## amorphous TiO2 with 4.1 OH per nm², reaction O-[C5H13O2Si]* + MoCl5 → O-MoCl4* + [C5H13O2Si]Cl at a full inhibitor layer of trimethoxy(propyl)silane (bound by Si(nPr)(OMe)3 + H* → SiC5H13O2* + CH4O; 2.0 per nm²), 1.46 nm² cell, gas at 10 Pa
transition-state theory on HSE06-D3(BJ)//r²SCAN+rVV10 results
remark: not checked against measurements; an unconfirmed saddle; one patch of a glass that a learned potential made; with estimated vibrations
log10 of the site-normalised net rate (s⁻¹) at 250 °C, parallel reactions not considered: -9.9
log10 of the site-normalised net rate (s⁻¹) at 400 °C, parallel reactions not considered: -8.0
log10 of the site-normalised net rate (s⁻¹) at 550 °C, parallel reactions not considered: -6.8

## methyl-functionalized amorphous SiO₂ (model of SiOCH) with 2.8 Si-CH₃/nm² and 1.4 OH/nm², reaction O-H* + Hf(NMe2)4 → O-Hf(NMe2)3* + HNMe2 (Hf(NMe2)4 = tetrakis(dimethylamido)hafnium) at a full inhibitor layer of butylphosphonic acid (bound by BuPO3H2 + OH* → PC4H10O3* + H2O; 0.7 per nm²), 1.45 nm² cell, gas at 10 Pa
transition-state theory on HSE06-D3(BJ)//r²SCAN+rVV10 results
remark: not checked against measurements; from a constrained structure, not a true saddle; one patch of a glass that a learned potential made; the slab may have a lower form; the top may be a constrained point on the way into the layer; with estimated vibrations
log10 of the site-normalised net rate (s⁻¹) at 150 °C, parallel reactions not considered: -1.8
log10 of the site-normalised net rate (s⁻¹) at 250 °C, parallel reactions not considered: -2.5
log10 of the site-normalised net rate (s⁻¹) at 350 °C, parallel reactions not considered: -2.9

## amorphous Al₂O₃ with 7.2 OH/nm², reaction O-H* + HfCl4 → O-HfCl3* + HCl at a full inhibitor layer of acetylacetone (enol) (bound by Hacac + OH* → C5H7O2* + H2O; 3.6 per nm²), 1.11 nm² cell, gas at 10 Pa
transition-state theory on rev-vdW-DF2//r²SCAN+rVV10 results
remark: not checked against measurements; one patch of a glass that a learned potential made; the slab has a lower form; with estimated vibrations
log10 of the site-normalised net rate (s⁻¹) at 150 °C, parallel reactions not considered: -14.7
log10 of the site-normalised net rate (s⁻¹) at 250 °C, parallel reactions not considered: -9.7
log10 of the site-normalised net rate (s⁻¹) at 350 °C, parallel reactions not considered: -7.9

## clean Co(0001) surface, reaction SiMe2(NMe2)2 → C6H17N2Si* + H* (by C-H scission; SiMe2(NMe2)2 = bis(dimethylamino)dimethylsilane), 0.84 nm² cell, gas at 10 Pa
transition-state theory on optB88-vdW//r²SCAN+rVV10 results
remark: r2SCAN+rVV10 missed its lab check on sticking probabilities; assumes that the H is carried off; crowded by its periodic images
log10 of the site-normalised net rate (s⁻¹) at 150 °C, parallel reactions not considered: 3.4
log10 of the site-normalised net rate (s⁻¹) at 250 °C, parallel reactions not considered: 2.0
log10 of the site-normalised net rate (s⁻¹) at 350 °C, parallel reactions not considered: 1.1
log10 of the site-normalised net rate (s⁻¹) at 450 °C, parallel reactions not considered: 0.4

## clean W(110) surface, reaction Mo(CO)6 → Mo(CO)5* + CO* at a full inhibitor layer of benzenethiol (bound by PhSH → C6H5* + S* + ½ H2; 2.0 per nm²), 1.48 nm² cell, gas at 10 Pa
transition-state theory on r²SCAN+rVV10 results
remark: not checked against measurements; with estimated vibrations
log10 of the site-normalised net rate (s⁻¹) at 150 °C, parallel reactions not considered: -9.6
log10 of the site-normalised net rate (s⁻¹) at 250 °C, parallel reactions not considered: -8.3
log10 of the site-normalised net rate (s⁻¹) at 350 °C, parallel reactions not considered: -7.3

## β-Si3N4(0001) with 6.0 OH and 6.0 NH per nm², reaction Ru(PhEt)(Et-chd) → RuC8H12(H)* + C8H10* (addition of the surface's N-H to its Et-chd ligand and its Ru, with what it took from the surface in brackets, in which further bonds part too; Ru(PhEt)(Et-chd) = (1-ethyl-1,4-cyclohexadiene)(ethylbenzene)ruthenium), 1.50 nm² cell, gas at 10 Pa
transition-state theory on rev-vdW-DF2//r²SCAN+rVV10 results
remark: this method missed its lab check on sticking probabilities; a by-product's leaving isn't counted; a higher saddle may lie on the way; a lower path may exist; a spin crossing wasn't calculated; other bonds change too; the path runs on past a lower product; the product can fall back, so it assumes a further step that takes 1 s; the slab has a lower form; with estimated vibrations
log10 of the site-normalised net rate (s⁻¹) at 150 °C, parallel reactions not considered: -32.7
log10 of the site-normalised net rate (s⁻¹) at 250 °C, parallel reactions not considered: -29.5
log10 of the site-normalised net rate (s⁻¹) at 350 °C, parallel reactions not considered: -27.3
log10 of the site-normalised net rate (s⁻¹) at 450 °C, parallel reactions not considered: -25.6

## OH-covered Cu₂O(100) (5.6 bridging OH per nm²), a model for native Cu oxide, reaction [C4H10O3P]* + Ru(tmm)(CO)3 → [C4H10O3P]Ru(tmm)(CO)2* + CO (Ru(tmm)(CO)3 = tricarbonyl(trimethylenemethane)ruthenium) at a full inhibitor layer of butylphosphonic acid (bound by BuPO3H2 + OH* → PC4H10O3* + H2O; 5.6 per nm²), 1.43 nm² cell, gas at 10 Pa
transition-state theory on r²SCAN+rVV10 results
remark: not checked against measurements; from a constrained structure, not a true saddle; the final products' energy is unknown; with estimated vibrations
log10 of the site-normalised net rate (s⁻¹) at 150 °C, parallel reactions not considered: -81.1
log10 of the site-normalised net rate (s⁻¹) at 250 °C, parallel reactions not considered: -65.7
log10 of the site-normalised net rate (s⁻¹) at 350 °C, parallel reactions not considered: -55.3

## clean Mo(110) surface, reaction MoOF4 → MoOF4* (between the inhibitors) at a full inhibitor layer of butanethiol (bound by BuSH → C4H9S* + ½ H2; 5.9 per nm²), less one molecule per cell,, 1.54 nm² cell, gas at 10 Pa
transition-state theory on r²SCAN+rVV10 results
remark: not checked against measurements; from a constrained structure, not a true saddle; other bonds change too; the adsorbed precursor is ionized, so this holds only at about one per cell; the inhibitors move aside, over an unknown barrier; the top may be a constrained point on the way into the layer; with estimated vibrations
log10 of the site-normalised net rate (s⁻¹) at 250 °C, parallel reactions not considered: 4.2
log10 of the site-normalised net rate (s⁻¹) at 400 °C, parallel reactions not considered: 4.2
log10 of the site-normalised net rate (s⁻¹) at 550 °C, parallel reactions not considered: 4.1

## clean Ru(0001) surface, reaction [C2H3O2]* + Ti(NMe2)4 → NMe2* + [C2H3O2]Ti(NMe2)3* (Ti(NMe2)4 = tetrakis(dimethylamido)titanium) at a full inhibitor layer of acetic acid (bound by AcOH → C2H3O2* + ½ H2; 7.6 per nm²), 1.57 nm² cell, gas at 10 Pa
transition-state theory on optB88-vdW//r²SCAN+rVV10 results
remark: not checked against measurements; a surface atom is drawn up, over an unknown barrier; from a constrained structure, not a true saddle; its electronic state is in doubt; the final products' energy is unknown; with estimated vibrations
log10 of the site-normalised net rate (s⁻¹) at 150 °C, parallel reactions not considered: -67.5
log10 of the site-normalised net rate (s⁻¹) at 250 °C, parallel reactions not considered: -55.9
log10 of the site-normalised net rate (s⁻¹) at 350 °C, parallel reactions not considered: -48.0

## 2×1 reconstruction of Si(100) with one OH and one H coadsorbed on each dimer and OH at the same end of every dimer in a row, reaction aniline → NHPh* + H* (by N-H scission, opening one of the surface's Si-Si bonds), 1.18 nm² cell, gas at 10 Pa
transition-state theory on r²SCAN+rVV10 results
remark: this method missed its lab check on sticking probabilities; the product can fall back, so it assumes a further step that takes 1 s; the saddle covers only part of the step
log10 of the site-normalised net rate (s⁻¹) at 150 °C, parallel reactions not considered: -7.6
log10 of the site-normalised net rate (s⁻¹) at 250 °C, parallel reactions not considered: -6.4
log10 of the site-normalised net rate (s⁻¹) at 350 °C, parallel reactions not considered: -6.7
log10 of the site-normalised net rate (s⁻¹) at 450 °C, parallel reactions not considered: -7.6

## amorphous Ta₂O₅ with 4.7 OH/nm², reaction Ru(tmm)(CO)3 → Ru(tmm)(CO)2* + CO (Ru(tmm)(CO)3 = tricarbonyl(trimethylenemethane)ruthenium) at a full inhibitor layer of ethanol (bound by EtOH + OH* → C2H5O* + H2O; 4.7 per nm²), less one molecule per cell,, 1.27 nm² cell, gas at 10 Pa
transition-state theory on HSE06-D3(BJ)//r²SCAN+rVV10 results
remark: not checked against measurements; a higher saddle may lie on the way; from a constrained structure, not a true saddle; one patch of a glass that a learned potential made; the constraint may raise the top; the slab has a lower form; with estimated vibrations
log10 of the site-normalised net rate (s⁻¹) at 150 °C, parallel reactions not considered: -36.4
log10 of the site-normalised net rate (s⁻¹) at 250 °C, parallel reactions not considered: -29.6
log10 of the site-normalised net rate (s⁻¹) at 350 °C, parallel reactions not considered: -25.0

## amorphous MoO₃ with 4.1 × 10¹⁴ OH/cm² (model of Mo native oxide), reaction EtOH → OEt* + H* (by O-H scission; EtOH = ethanol), 1.46 nm² cell, gas at 10 Pa
transition-state theory on optB88-vdW//r²SCAN+rVV10 results
remark: r2SCAN+rVV10 missed its lab check on sticking probabilities; a lower path may exist; one patch of a glass that a learned potential made; the product can fall back, so it assumes a further step that takes 1 s; with estimated vibrations
log10 of the site-normalised net rate (s⁻¹) at 150 °C, parallel reactions not considered: -4.8
log10 of the site-normalised net rate (s⁻¹) at 250 °C, parallel reactions not considered: -5.9
log10 of the site-normalised net rate (s⁻¹) at 350 °C, parallel reactions not considered: -7.2
log10 of the site-normalised net rate (s⁻¹) at 450 °C, parallel reactions not considered: -8.0

## (0001) face of 4H-SiC with a single hydrogen atom on every outermost silicon, reaction Si-H* + MoOCl4 → Si-(MoOCl4·H)*, 0.98 nm² cell, gas at 10 Pa
transition-state theory on HSE06-D3(BJ)//r²SCAN+rVV10 results
remark: r2SCAN+rVV10 missed its lab check on sticking probabilities; an electron probably moves on adsorption; on the hexagonally stacked one of this polytype's two terraces; the product can fall back, so it assumes a further step that takes 1 s
log10 of the site-normalised net rate (s⁻¹) at 150 °C, parallel reactions not considered: -11.9
log10 of the site-normalised net rate (s⁻¹) at 250 °C, parallel reactions not considered: -9.8
log10 of the site-normalised net rate (s⁻¹) at 350 °C, parallel reactions not considered: -8.4
log10 of the site-normalised net rate (s⁻¹) at 450 °C, parallel reactions not considered: -8.3

## clean Cu(111) surface, reaction RuO4 → RuO3* + O* at a full inhibitor layer of 3-hexyne (bound by hexyne → C6H9* + ½ H2; 2.7 per nm²), 1.48 nm² cell, gas at 10 Pa
transition-state theory on rev-vdW-DF2//r²SCAN+rVV10 results
remark: not checked against measurements; the inhibitors move aside, over an unknown barrier; the product can fall back, so it assumes a further step that takes 1 s; with estimated vibrations
log10 of the site-normalised net rate (s⁻¹) at 150 °C, parallel reactions not considered: -3.9
log10 of the site-normalised net rate (s⁻¹) at 250 °C, parallel reactions not considered: -3.0
log10 of the site-normalised net rate (s⁻¹) at 350 °C, parallel reactions not considered: -2.4

## amorphous HfO₂ with 6.7 OH/nm², reaction SiMe3(OMe) → SiMe3* + OMe* (with further changes of bonds; SiMe3(OMe) = methoxytrimethylsilane), 1.19 nm² cell, gas at 10 Pa
transition-state theory on ωB97M-V//r²SCAN+rVV10 results
remark: r2SCAN+rVV10 missed its lab check on sticking probabilities; a lower path may exist; one patch of a glass that a learned potential made; other bonds change too; the product can fall back, so it assumes a further step that takes 1 s; with estimated vibrations
log10 of the site-normalised net rate (s⁻¹) at 150 °C, parallel reactions not considered: -5.3
log10 of the site-normalised net rate (s⁻¹) at 250 °C, parallel reactions not considered: -4.1
log10 of the site-normalised net rate (s⁻¹) at 350 °C, parallel reactions not considered: -4.8
log10 of the site-normalised net rate (s⁻¹) at 450 °C, parallel reactions not considered: -6.4

## amorphous WO3 with 4.1 OH per nm² (a model of tungsten's native oxide), carrying the product of O-H* + MoO2Cl2 → O-MoO2Cl* + HCl, reaction MoO2Cl* + H2 → MoHO2* + HCl, 1.46 nm² cell, gas at 10 Pa
transition-state theory on rev-vdW-DF2//r²SCAN+rVV10 results
remark: not checked against measurements; a lower path may exist; one patch of a glass that a learned potential made; the precursor's own reaction is doubtful
log10 of the site-normalised net rate (s⁻¹) at 150 °C, parallel reactions not considered: -13.1
log10 of the site-normalised net rate (s⁻¹) at 250 °C, parallel reactions not considered: -10.1
log10 of the site-normalised net rate (s⁻¹) at 350 °C, parallel reactions not considered: -8.1
log10 of the site-normalised net rate (s⁻¹) at 450 °C, parallel reactions not considered: -6.6